DFT results

An O vacancy holding one H (charge 0; as H on metal; the missing O was bonded to 2 Ga and 1 Zn; nearest metals Ga at 1.7 Å, Zn at 2.0 Å, Ga at 2.9 Å, Zn at 3.0 Å and Zn at 3.3 Å) in amorphous Ga-Zn-O with Ga:Zn = 1:5 was studied in HSE06 on r2SCAN geometries (remark: not checked against measurements; a learned potential made the glass; it may ionize in a larger cell; this form is never the stable one in HSE06), where its standard deviation of the full EPR spectrum due to In, Ga and H hyperfine splittings equals 1.5 mT, its standard deviation of the full EPR spectrum due to In, Ga and H hyperfine splittings excluding the largest-contributing nucleus equals 1.1 mT and its unpaired-spin participation ratio relative to the cell size (about 150 atoms) equals 0.032.